Computed values

compound  space group  system  theory  result
Sb2Te  Cmce  P = 6 GPa  DFT-PBEsol  volume 26.3 Å³/atom
ordered SnGe0.5Si1.5N4  Pm  (010) in-plane biaxial strain of -2%  PBE0@PBE  calculated smallest direct gap 4.139 eV
Mg6TeSO12  R-3  -  DFT-r2SCAN  formation energy -2.30 eV/atom
ordered PbZr0.5Ti0.5O3  I4mm  -  DFT-PBEsol  volume 13.3 Å³/atom
Nb4SiCN2  C2/m  (001) in-plane biaxial strain of +1.5%  DFT (LDA)  volume 13.3 Å³/atom
TiTa5C3Si3  Cm  (001) in-plane biaxial strain of -1.5%  PET-OMAD-S (machine-learned potential)  volume 13.4 Å³/atom
Si3As4  P31c  -1.2% biaxial strain in the (0001) plane  DFT-PBEsol  lattice constant a 9.920 Å; lattice constant c 7.329 Å; density 4.083 g/cm³; mean distance to the nearest neighbour 2.364 Å; shortest distance from As to its first shell of neighbours 2.352 Å; longest distance from As to its first shell of neighbours 2.427 Å
ZnAg  Pm-3m  at the lattice parameters of AgCd  DFT-PBE  mean distance to the nearest neighbour 2.936 Å; mean distance from the Zn site to its 8 nearest neighbours 2.936 Å
In3PAsSb  P3m1  -  SevenNet-l3i5 (machine-learned potential)  shear modulus (Hill average) 19.88 GPa; Young's modulus (Hill average) 51.55 GPa; elastic constant C11 69.61 GPa; elastic constant C12 29.03 GPa; elastic constant C13 25.76 GPa; elastic constant C33 80.67 GPa
Rh2LaAs2  P4/nmm  (001) in-plane biaxial strain of -0.75%  LAK  density of states within about 0.2 eV of the Fermi level 0.568 states/eV per atom
ordered AsSeBr0.25Cl0.25I0.5  -  freestanding sheet, uniaxial ε = +1.5% along the shortest lattice translation  DFT-PBE  hole mass (harmonic mean over directions) 1.099 m_e
ordered Ge1.5Si1.5N4  Pm  (100) in-plane biaxial strain of -2.4%  PBE+D3(BJ)  hole mass (harmonic mean over directions) 1.583 m_e